crystal; space group; system; theory; mean distance to the nearest neighbour [Å]; shortest distance from Fe to its first shell of neighbours [Å]; longest distance from Fe to its first shell of neighbours [Å]
orthorhombic CrFePtNi; No. 25; biaxially strained by +1.5% in the (100) plane, cell otherwise fixed; r2SCAN; 2.550; 2.484; 2.858